[r²SCAN with HSE06 band edges] wurtzite AlN in P6_3mc, no. 186, Co interstitial (remark: a lower state may be missing; less sure for a partly filled d or f shell; an unsure finite-size correction; the host's gap may be too narrow): E(+3/+2) - E_VBM = 0.72 eV, E_CBM - E(+3/+2) = 4.88 eV, E(+2/+1) - E_VBM = 1.40 eV, E_CBM - E(+2/+1) = 4.19 eV